{"compound": "Si(111), with one Cl on each top Si atom", "system": "etch step Cl(g) → Cl (on the site's own Si), with the surface's Si-Si and Si-Si (the named bond) parted (the first reaction of Cl• near the Si-Si back bond of (*Si)2SiCl2; once the site has reacted with 1 Cl2), 1.15 nm² cell", "method": "r2SCAN+rVV10", "remark": "an adsorbed atom starts beneath the surface; includes the strain of a crowded layer; its electronic state is in doubt", "length of the new Si-Cl bond in the product [Å]": 2.04}